Computed values

silver titanate (Ag₂TiO₃) (C2/m) | DFT-HSE06 | calculated minimum direct energy gap: 2.43 eV | calculated energy gap including spin-orbit interaction: 2.41 eV | density: 6.48 g/cm³ | E_compound − E_competing phases: 23 meV/atom
Sn4 Zr5 (P6₃/mcm) | a learned potential, on slabs that it relaxed and DFT didn't | ⟨γ⟩_Wulff (MLIP-relaxed slabs, not DFT-relaxed): 1.66 J m-2 | surface area share of the dominant form in the equilibrium morphology (slabs relaxed by ML potential, not DFT): 46 % | Wulff shape flatness (MLIP-relaxed slabs, no DFT relaxation): 1.08 | elongation of the Wulff construction from slabs optimized with a machine learning interatomic potential but not with DFT: 1 | ECS sphericity from MLFF-relaxed slabs without DFT relaxation: 0.96
Ge1 Sb4 Se8 (F4̄3m) | r2SCAN+rVV10 | enthalpy of formation: -0.26 eV/atom
3R-niobium diselenide | r2SCAN+rVV10 | exfoliation energy per unit area: 21.7 meV/Å² | exfoliation energy excluding the vdW contribution: 4.62 meV/Å²
ammonium tin tribromide (NH₄SnBr₃) (Pna2₁), spin polarization neglected | r2SCAN+rVV10 | volume per atom: 18.5 Å³/atom
MgCuAs (Pnma) | DFT-PBEsol | shear modulus μ: 39 GPa | Young's modulus: 101 GPa
B4 Co4 Hf1 Zr1 (P4/mmm) | DFT-r2SCAN | volume per atom: 10.1 Å³/atom
In4 S4 Sn1 (Pa3̄) | r2SCAN, averaged at 300 K, over all directions | average hole effective mass: 1.58 mₑ
Cd1 Fe2 Mg1 O24 P6 Ti2 (R3) | r2SCAN+U | net spin moment: 0.00 μ_B/atom
C15 SrPt₂, (111) face | PET-MAD, on structures that it relaxed and DFT didn't (remark: on (111), next to Pt) | co-adsorption energy of neighbouring H₂ fragments from a machine-learning interatomic potential at its own optimised geometries: -1.67 eV
Cu1 Er4 Pd3 (Pmm2) | DFT-r2SCAN | volume per atom: 21.2 Å³/atom
Ni7 Th2 (R3̄m), (0001) face | DFT-r2SCAN | E_surf: 1.44 J m-2
Zn8PdSc15O32 (C2/m) | DFT-HSE06 (remark: the magnetic order is undecided) | maximum local magnetic moment: 0.55 μ_B | Js: 0.02 T
SbB3O6 (C2) | DFT-HSE06 | calculated band gap: 5.32 eV
Ca1 Sn3 Te4 (R3̄m) | r2SCAN+rVV10 | density: 5.86 g/cm³ | E_compound − E_competing phases: 32 meV/atom | cohesive energy of the solid: 3.49 eV/atom
Rh2 Si2 Y1 (I4/mmm), (104) face | DFT-r2SCAN | E_surf: 1.79 J m-2